Computed values

Task: estimate the DFT-r2SCAN result for SrMg$_2$H$_6$ (P$\bar{3}$1m).
Answer: calculated energy band gap 3.4 eV

Q: What does DFT (LDA) give for a neutral Ag vacancy in Ag3TaSSe3 (R3m) (32-atom cell, from the pure elements) (remark: doubtful: it includes the strain energy of another functional's geometry)?
A: The ΔE$_f$ is 1.1 eV.

Task: estimate the DFT-r2SCAN result for CdMgHgZnS$_4$ (C2).
Answer: average volume per atom 23 Å3/atom

Q: What does DFT-PBEsol give for a Se-on-Te substitution in Sc$_6$RuTe$_2$ (P31m) (1/6 substitution)?
A: The substitutional energy is -0.5 eV.

Q: What does SevenNet-0 (machine-learned potential) give for ordered GaP$_{0.2}$As$_{0.8}$ (Imm2)?
A: The average volume per atom is 23 Å3/atom.

Q: What does HSEsol give for the (110) surface of Co2Ni3 (I4/mmm) (5.2 Å film) (remark: doubtful: it includes the strain energy of another functional's geometry)?
A: The surface energy is 2.0 J m⁻².

Task: estimate the rev-vdW-DF2 result for a neutral Pt-on-Zn antisite (8-fold site) in Mg5PtZn4 (P4/mmm) (40-atom cell, from the pure elements) (remark: doubtful: it includes the strain energy of another functional's geometry).
Answer: ΔE$_f$ -1.7 eV

Task: estimate the optB88-vdW result for the (110) surface of ZrTe2 (C2/m) (10.7 Å film) (remark: doubtful: it includes the strain energy of another functional's geometry).
Answer: surface energy 0.7 J m⁻²